Pd4Si (space group Cmmm) by r²SCAN → nearest neighbours (Pd–Si) 2.40 Å
tetragonal Ti₅Fe₄In intermetallic (space group P4/mmm) by r²SCAN → nearest neighbours (Ti–Fe) 2.55 Å, nearest neighbours (Ti–In) 3.02 Å
hexagonal CePtIn intermetallic (space group P-62m) by r²SCAN → nearest neighbours (Pt–In) 2.80 Å, nearest neighbours (Ce–Pt) 3.08 Å
Au8Sn2Ge (space group C2/m) by r²SCAN → nearest neighbours (Au–Ge) 2.59 Å, nearest neighbours (Au–Au) 2.70 Å, nearest neighbours (Au–Sn) 2.79 Å
orthorhombic Y₆Ru₅Cu intermetallic (space group Immm) by r²SCAN → nearest neighbours (Y–Ru) 2.91 Å, nearest neighbours (Y–Cu) 2.97 Å
hexagonal U₃NiRu₂Al₃ intermetallic (space group P-62m) by r²SCAN → nearest neighbours (Ni–Al) 2.54 Å, nearest neighbours (Ru–Al) 2.72 Å, nearest neighbours (U–Ru) 2.86 Å
CsCu2TcCl8 (space group C2/m) by r2SCAN+rVV10 → nearest neighbours (Cu–Cl) 2.15 Å, nearest neighbours (Tc–Cl) 2.37 Å, nearest neighbours (Cs–Cl) 3.46 Å
monoclinic NaMnBO₃ (space group C2/c) by r2SCAN+U → nearest neighbours (B–O) 1.38 Å, nearest neighbours (Mn–O) 2.15 Å, nearest neighbours (Na–O) 2.54 Å
MnRu5Al4 (space group P4/mmm) by r²SCAN → nearest neighbours (Ru–Al) 2.56 Å, nearest neighbours (Mn–Ru) 2.57 Å
monoclinic potassium indium neptunium chloride (K₂InNpCl₆) (space group C2/m) by r2SCAN+rVV10 → nearest neighbours (Np–Cl) 2.73 Å, nearest neighbours (In–Cl) 3.05 Å, nearest neighbours (K–Cl) 3.11 Å
tetragonal Ni₃ZnGa₂ intermetallic (space group P4/mmm) by r²SCAN → nearest neighbours (Ni–Ga) 2.45 Å, nearest neighbours (Ni–Zn) 2.51 Å
monoclinic Y₄RuIr intermetallic (space group P2₁/c) by r²SCAN → nearest neighbours (Y–Ru) 2.76 Å, nearest neighbours (Y–Ir) 2.79 Å
triclinic barium copper magnesium fluoride (Ba₂Cu₃MgF₁₄) (space group P-1) by r²SCAN → nearest neighbours (Cu–F) 1.86 Å, nearest neighbours (Mg–F) 2.05 Å, nearest neighbours (Ba–F) 2.61 Å
monoclinic ordered ZrTe₀.₅S₁.₅ (space group C2/m) by r2SCAN+rVV10 → nearest neighbours (Zr–S) 2.53 Å, nearest neighbours (Zr–Te) 2.91 Å
orthorhombic Ni₆PdCu₅ intermetallic (space group Immm) by r²SCAN → nearest neighbours (Ni–Cu) 2.46 Å, nearest neighbours (Cu–Cu) 2.47 Å, nearest neighbours (Pd–Cu) 2.54 Å
rhombohedral Tl₂Pb(TeO₃)₂ (space group R-3m) by r2SCAN+rVV10 → nearest neighbours (Te–O) 1.86 Å, nearest neighbours (Pb–O) 2.54 Å, nearest neighbours (Tl–O) 2.74 Å
orthorhombic SrCa₂Zn intermetallic (space group Cmcm) by r²SCAN → nearest neighbours (Ca–Zn) 3.16 Å, nearest neighbours (Sr–Zn) 3.30 Å
monoclinic strontium calcium tin telluride (SrCa₂Sn₃Te₆) (space group C2/m) by r2SCAN+rVV10 → nearest neighbours (Sn–Te) 3.12 Å, nearest neighbours (Ca–Te) 3.18 Å, nearest neighbours (Sr–Te) 3.27 Å
orthorhombic ordered MgIn₀.₅Al₀.₅ (space group Pmmm) by r²SCAN → nearest neighbours (Mg–Mg) 2.97 Å, nearest neighbours (Mg–Al) 3.04 Å, nearest neighbours (In–Al) 3.10 Å
monoclinic Ac₅Bi₂O₁₀Cl (space group C2/m) by r²SCAN → nearest neighbours (Bi–O) 2.08 Å, nearest neighbours (Ac–O) 2.45 Å, nearest neighbours (Bi–Cl) 3.19 Å
triclinic MgNiP₂O₇ (space group P-1) by r2SCAN+U → nearest neighbours (P–O) 1.50 Å, nearest neighbours (Ni–O) 1.99 Å, nearest neighbours (Mg–O) 2.03 Å
orthorhombic CaAgAu intermetallic (space group Pnma) by r²SCAN → nearest neighbours (Ag–Au) 2.81 Å, nearest neighbours (Ca–Au) 3.06 Å
monoclinic Sc₃Zr₈ intermetallic (space group C2/m) by r²SCAN → nearest neighbours (Zr–Zr) 3.17 Å, nearest neighbours (Sc–Zr) 3.19 Å
triclinic cesium gallium tin fluoride (CsGaSn₂F₈) (space group P-1) by r²SCAN → nearest neighbours (Ga–F) 1.89 Å, nearest neighbours (Sn–F) 2.01 Å, nearest neighbours (Cs–F) 2.92 Å